titanium in Cmmm, No. 65, +3% biaxial strain in the (10-10) plane | DFT (PBEsol) | density of states within about 0.4 eV of the Fermi level: 1.184 states/eV per atom
potassium fluoride in Fm-3m, No. 225 | DFT (PBEsol) (remark: doubtful: it includes the strain energy of another functional's geometry) | formation energy: -2.75 eV/atom [expt.: formation enthalpy = -567.3 kJ/mol (298 K)]
NbSnS4 in P3m1, No. 156, neutral Sn_i defect, relative to the pure elements, supercell of 24 atoms | r2SCAN+D3(BJ) | formation energy: 0.60 eV
Ge4SnSiN8 in Pm | DFT (PBEsol) | bulk modulus: 178 GPa
In3TeSeS in Cm, No. 8, two-dimensional structure, N = 2 layers | DFT-LDA | electron effective mass: 0.15 m_e
sodium metaniobate in R3c, No. 161, Cd_Na defect, 1 in every 8 substituted | DFT (PBEsol) (remark: doubtful: it includes the strain energy of another functional's geometry) | substitution energy: 2.38 eV
HfS3 in P21/m, sheet, 1 layer | PBE+D3(BJ) | mean distance to the nearest neighbour: 2.343 Å | height between the outermost atoms: 5.886 Å | lattice constant a: 3.579 Å | lattice constant b: 5.058 Å
EuGaAl2As in P3m1, No. 156 | DFT (PBEsol) | formation energy: -0.46 eV/atom
β-Si3N4 in P63/m, Bi substituting for Si, 1 in 12 | DFT (PBE) (remark: doubtful) | net spin moment of the cell: 0.499 μB | largest spin moment on one atom: 0.095 μB
titanium monosilicide, (100) slab, film thickness ~7 Å | r2SCAN+rVV10 | work function: 3.98 eV
CdZnCl2Br2 in Cm, sheet, 2 layers | r2SCAN+D3(BJ) | hole mass (harmonic mean over directions): 0.856 m_e
In3GaPSbAs2 in Pm | optB88-vdW | highest zone-centre vibration of the computed cell: 294.9 cm⁻¹ | energy of mixing from In3GaPAs3 and In3GaPSb3 in the Pmm2 structure: 12.72 meV/atom